First-principles data

HSE06 on r2SCAN geometries run on Si (Fd-3m), Zn on Si's site at the 30° Shockley partial, Burgers vector 1/6⟨112⟩, line along ⟨110⟩, glide plane (111), core structure: glide set, with its core atoms paired along the line, one defect per 15.4 Å of line (remark: not checked against measurements) finished: thermodynamically stable defect charge state at the core, midgap Fermi level = 0.00 e, most stable charge state in the bulk with the Fermi level at mid-gap = -1 e, Fermi level above the bulk VBM at which the defect at the core changes between charge states 0 and -1 = 0.65 eV, Fermi level above the bulk VBM at which the defect at the core changes between charge states -1 and -2 = 0.99 eV, ε(+1/0) − E_VBM in the bulk = 0.04 eV, ε(0/-1) − E_VBM in the bulk = 0.23 eV
HSE06 on r2SCAN geometries run on an extra In atom in amorphous WO3, Fermi level at mid-gap (remark: not checked against measurements; a learned potential made the glass; this method may prefer other sites) finished: most stable charge state = 3 e
PBEsol on r2SCAN geometries run on an extra K atom in amorphous Y2Si2O7, Fermi level at mid-gap (remark: not checked against measurements; a learned potential made the glass) finished: most stable charge state = 1 e
HSE06 on r2SCAN geometries run on cubic Ge (No. 227), substitutional Ti on the Ge site at the 90° Shockley partial dislocation, Burgers vector 1/6⟨112⟩, line along ⟨110⟩, glide plane (111), core structure: glide set, with the single-period reconstruction, one defect per 16.1 Å of line (remark: not checked against measurements; an electronic state is unsure) finished: thermodynamically stable defect charge state at the core, midgap Fermi level = 0.00 e, most stable charge state in the bulk with the Fermi level at mid-gap = -1 e, Fermi level above the bulk VBM at which the defect at the core changes between charge states 0 and -1 = 0.39 eV, Fermi level above the bulk VBM at which the defect at the core changes between charge states -1 and -2 = 0.49 eV, ε(0/-1) − E_VBM in the bulk = 0.38 eV
DD-PBE0 on r2SCAN geometries run on amorphous TeO2 with one added K atom, Fermi level at the middle of the band gap (remark: not checked against measurements; a learned potential made the glass) finished: most stable charge state = 1 e
DD-PBE0 on r2SCAN geometries run on amorphous In2O3 with one added Rh atom, Fermi level at the middle of the band gap (remark: not checked against measurements; a learned potential made the glass; charge or spin leaves the guest in some cells; an electronic state is unsure) finished: most stable charge state = 3 e
DFT (r2SCAN) run on an extra Pt atom in amorphous InGaZnO4, Fermi level at mid-gap (remark: not checked against measurements; a learned potential made the glass) finished: most stable charge state = 2 e
r2SCAN+rVV10 on r2SCAN geometries run on an extra Ir atom in amorphous Na2Si2O5, Fermi level at mid-gap (remark: not checked against measurements; a learned potential made the glass) finished: most stable charge state = 2 e
PBEsol on r2SCAN geometries run on amorphous HfSiO4 with one added Ti atom, Fermi level at the middle of the band gap (remark: not checked against measurements; a learned potential made the glass) finished: most stable charge state = 3 e
r2SCAN+rVV10 on r2SCAN geometries run on an extra Ti atom in hydrogenated amorphous silicon carbonitride (SiCN:H) with 21% H, Fermi level at mid-gap (remark: not checked against measurements; the glass is a bond-switching model; no lower charge was tried; the guest binds to a flaw of the glass in some cells) finished: most stable charge state = 0.00 e
HSE06 on r2SCAN geometries run on cubic C (No. 227), 90° Shockley partial dislocation with an He interstitial, Burgers vector 1/6⟨112⟩, line along ⟨110⟩, glide plane (111), core structure: glide set, with the double-period reconstruction, one defect per 10.1 Å of line (remark: not checked against measurements) finished: thermodynamically stable defect charge state at the core, midgap Fermi level = 0.00 e, most stable charge state in the bulk with the Fermi level at mid-gap = 0.00 e
DD-PBE0 on r2SCAN geometries run on isolated Ge atom dissolved in a-SiOₓ of composition x = 1.5, Fermi level at the middle of the band gap (remark: not checked against measurements; the glass is a bond-switching model; no lower charge was tried) finished: most stable charge state = 0.00 e